Computed values

1. La3BiO4Se3 (No. 38): r2SCAN percent expansion of the a axis for 1% volume expansion 0.36, relative change in lattice constant b (%) for a volume expansion of 1% 0.22, Δc/c (%) per 1% ΔV/V 0.42
2. YB2C2 (No. 127): r2SCAN percent expansion of the a axis for 1% volume expansion 0.19, Δc/c (%) per 1% ΔV/V 0.63
3. Sb4Se3S3 (No. 11): r2SCAN+rVV10 percent expansion of the a axis for 1% volume expansion 0.31, relative change in lattice constant b (%) for a volume expansion of 1% 0.07, Δc/c (%) per 1% ΔV/V 0.62
4. BaSiO3 (R-3m): r2SCAN percent expansion of the a axis for 1% volume expansion 0.36, Δc/c (%) per 1% ΔV/V 0.27
5. BaRhIn2 (No. 63): r2SCAN percent expansion of the a axis for 1% volume expansion 0.08, relative change in lattice constant b (%) for a volume expansion of 1% 0.78, Δc/c (%) per 1% ΔV/V 0.14
6. MgHgSe2 (No. 31): r2SCAN+rVV10 percent expansion of the a axis for 1% volume expansion 0.31, relative change in lattice constant b (%) for a volume expansion of 1% 0.35, Δc/c (%) per 1% ΔV/V 0.35
7. YZrN2 (R-3m): r2SCAN percent expansion of the a axis for 1% volume expansion 0.34, Δc/c (%) per 1% ΔV/V 0.32
8. FeB-type YPt (No. 62): r2SCAN percent expansion of the a axis for 1% volume expansion 0.55, relative change in lattice constant b (%) for a volume expansion of 1% 0.13, Δc/c (%) per 1% ΔV/V 0.32
9. TiCoGe (P-62m): r2SCAN percent expansion of the a axis for 1% volume expansion 0.39, Δc/c (%) per 1% ΔV/V 0.22
10. Zr2NiP (No. 11): r2SCAN percent expansion of the a axis for 1% volume expansion 0.31, relative change in lattice constant b (%) for a volume expansion of 1% 0.31, Δc/c (%) per 1% ΔV/V 0.36
11. AgAsSe2 (No. 166): r2SCAN percent expansion of the a axis for 1% volume expansion 0.29, Δc/c (%) per 1% ΔV/V 0.43
12. L10 MnPd (P4/mmm): r2SCAN percent expansion of the a axis for 1% volume expansion 0.40, Δc/c (%) per 1% ΔV/V 0.20